Computed values

Formula & Case & Theory & Remark & Electric quadrupole coupling constant C_Q of the O-17 nucleus [MHz] \\
\hline
amorphous InGaZnO4 generated with a cooling rate of 270 K/ps & O atom (bonded to 2 Ga and 2 Zn; 2.38 Å from the defect) at an O vacancy holding two H (charge 0; as two H on metals; the missing O was bonded to 2 In and 2 Zn; nearest metals Zn at 1.8 Å, Zn at 2.0 Å, In at 2.2 Å, Ga at 3.4 Å and Ga at 3.5 Å) & HSE06 on r²SCAN geometries & such values missed their lab check; a learned potential made the glass; includes a lasting rearrangement of the glass & 4.03 \\